| Crystal | Symmetry | Functional | Remark | Calculated band gap [eV] |
|---|---|---|---|---|
| Sr3Sn2S7 | Pbam | G0W0 with spin-orbit coupling | - | 1.61 |
| BiFeO4 | I41md | hybrid DFT (HSE06) | - | 1.15 |
| MgGeO2(OH)2 | Pm | HSE06+D3 | - | 5.62 |
| YPt4In | Cmmm | DFT (r2SCAN) | - | 0.00 |
| CsInO2 | R-3m | DFT (r2SCAN) | - | 2.75 |
| NiNb2N4 | P-1 | DFT (r2SCAN) | - | 0.00 |
| NaCaAs | F-43m | an optimally tuned hybrid with spin-orbit coupling | - | 2.85 |
| AgInZrTe4 | P1 | r2SCAN+rVV10 | without spin-orbit coupling | 0.09 |
| Ba2ReO4 | I4/mmm | hybrid DFT (HSE06) | - | 2.22 |
| MgAlNbWN4 | P3m1 | DFT (r2SCAN) | without spin-orbit coupling | 0.00 |
| Li4Mn8Fe3AlO16 | P-4m2 | hybrid DFT (HSE06) | - | 2.57 |
| YGaTeO6 | P21 | DFT (r2SCAN) | - | 2.92 |
| Mn2Au3 | I4/mmm | r2SCAN+rVV10 | - | 0.00 |
| CrVOI2 | P42/mmc | hybrid DFT (HSE06) | - | 1.54 |
| CdMoS2 | P-6m2 | hybrid DFT (HSE06) | - | 0.00 |
| La2HfO4 | P63/mmc | DFT (r2SCAN) | - | 0.00 |
| Mg2TiVN4 | R-3m | DFT (r2SCAN) | - | 0.00 |
| Tl2TeO6 | P321 | hybrid DFT (HSE06) | - | 1.04 |
| Co2GaF7 | P-1 | r2SCAN+U | - | 3.52 |
| MgPd8Pt71 | P4/m | DFT (r2SCAN) | - | 0.00 |
| ZrNb2Fe5 | R-3m | DFT (r2SCAN) | - | 0.00 |
| KAuCl4 (potassium gold(III) chloride) | Cmcm | hybrid DFT (HSE06) | - | 2.74 |
| cristobalite-type boron phosphate | I-4 | DD-RSH-CAM | - | 12.44 |
| BaFe2TiO6 | Cm | r2SCAN+U | - | 0.82 |